Simulation summary

- h-BN, vacancy on the B sublattice (V$_\text{B}$), net spin moment: 2 μB for charge -1, 1 μB for charge -2: HISS (remark: other motions may carry the capture; one vibration describes it poorly; such barriers missed their lab check, and real ones can be far lower) Marcus capture barrier (electron capture at charge -1) 0.09 eV
- CuAu-I ordered InGaAs2 (P-4m2), Pd on Ga's site, net spin 0 μB at charge +1 and 1 μB at charge 0: HSE06 (remark: such barriers missed their lab check, and real ones can be far lower) Marcus capture barrier (electron capture at charge +1) 1.24 eV, classical capture barrier from the configuration-coordinate curves (hole capture at charge 0) 0.00 eV, Marcus capture barrier (hole capture at charge 0) 0.00 eV
- zinc blende GaAs, complex of a vacancy on the As sublattice and H at an interstitial site (V$_\text{As}$–H$_\text{i}$), magnetic moment 0 μB in charge state 0 and 1 μB in charge state -1, metastable configuration in charge states 0 and -1: HSE06 (remark: one charge is never the lowest (negative U); from an extrapolated curve; such barriers missed their lab check, and real ones can be far lower) Marcus capture barrier (electron capture at charge 0) 0.05 eV
- zinc blende InP, P interstitial (P$_\text{i}$), net spin moment: 0 μB for charge +3, 1 μB for charge +2: HSE06 (remark: one charge is never the lowest (negative U); one vibration describes it poorly; such barriers missed their lab check, and real ones can be far lower) Marcus capture barrier (electron capture at charge +3) 0.07 eV, classical capture barrier from the configuration-coordinate curves (hole capture at charge +2) 0.08 eV, Marcus capture barrier (hole capture at charge +2) 0.06 eV
- zircon-type ZrSiO$_4$, vacancy on the Zr sublattice (V$_\text{Zr}$), net spin moment: 0 μB for charge -2, 1 μB for charge -3: HISS (remark: a lower electronic state was found; one charge is never the lowest (negative U); the carrier changes its orbital on the way; one vibration describes it poorly; such barriers missed their lab check, and real ones can be far lower) Marcus capture barrier (electron capture at charge -2) 0.00 eV, classical capture barrier from the configuration-coordinate curves (hole capture at charge -3) 0.38 eV, Marcus capture barrier (hole capture at charge -3) 0.14 eV
- α-Ge, S-vacancy complex (S$_\text{Ge}$–V$_\text{Ge}$), net spin moment: 0 μB for charge 0, 1 μB for charge -1: HSE06 (remark: the spin is unsure; depends on the cell's size; such barriers missed their lab check, and real ones can be far lower) Marcus capture barrier (electron capture at charge 0) 0.61 eV
- HfZrO$_4$ (Pc, monoclinic), complex of a substitutional Mg impurity at the Hf site and H at an interstitial site (Mg$_\text{Hf}$–H$_\text{i}$), net spin moment: 1 μB for charge -2, 0 μB for charge -3: HSE06 (remark: one charge is never the lowest (negative U); the pair isn't bound at some charges; one vibration describes it poorly; the host also self-traps holes; from an extrapolated curve; such barriers missed their lab check, and real ones can be far lower) Marcus capture barrier (hole capture at charge -3) 0.03 eV
- zinc blende CdTe (F$\bar{4}$3m, cubic), substitutional Sb impurity at the Cd site (Sb$_\text{Cd}$), net spin moment: 0 μB for charge +1, 1 μB for charge 0: DD-r2SCAN (remark: other motions may carry the capture; one vibration describes it poorly; from an extrapolated curve; such barriers missed their lab check, and real ones can be far lower) Marcus capture barrier (hole capture at charge 0) 0.13 eV